Computed values

Zn3Mg3S5Se [P3m1, trigonal]
functional: DFT (PBEsol)
heat of formation: -1.07 eV atom⁻¹

Pt5B [I4/mmm, tetragonal]
functional: DFT (PBE)
computed electronic band gap: 0.00 eV

MnNiSb [I-4m2, tetragonal]
functional: DFT (PBEsol)
remark: not the ground state
density: 7.883 g/cm3
⟨dNN⟩: 2.525 Å
lattice parameter along the a axis: 4.139 Å
c-axis lattice parameter: 5.788 Å
avg. NN distance at the Ni site (8 neighbors): 2.525 Å
measured: MnNiSb (C1_b half-Heusler, F-43m): density 7530 kg/m³

In2SeS [P-6m2, hexagonal]
functional: PET-OMAD-S+D3(BJ) (machine-learned potential)
Voigt–Reuss–Hill shear modulus: 18.45 GPa
isotropic Young's modulus in the Voigt–Reuss–Hill (VRH) scheme: 47.67 GPa
elastic constant C11: 73.65 GPa
elastic constant C12: 30.84 GPa
elastic constant C13: 19.25 GPa
elastic constant C33: 61.47 GPa